Calculated properties

Li5Mg2N3 (space group R3m) was studied in r2SCAN, where its magnetic moment per atom equals 0.0 μ_B/atom.
ZrBe2 (space group P63/mmc) was studied in r2SCAN, where its magnetic moment per atom equals 0.0 μ_B/atom.
tantalum(IV) oxide (space group No. 141) was studied in r2SCAN, where its magnetic moment per atom equals 0.0 μ_B/atom.
KNaPO₃F (space group No. 11) was studied in r2SCAN, where its magnetic moment per atom equals 0.0 μ_B/atom.
CsLuSn2O6 (space group P63/mcm) was studied in r2SCAN, where its magnetic moment per atom equals 0.0 μ_B/atom.
La2InAl2Sn (space group Imm2) was studied in r2SCAN, where its magnetic moment per atom equals 0.0 μ_B/atom.
LiCaPd (space group No. 62) was studied in PBEsol, where its magnetic moment per atom equals 0.0 μ_B/atom.
SrHfP2 (space group R-3m) was studied in r2SCAN, where its magnetic moment per atom equals 0.0 μ_B/atom.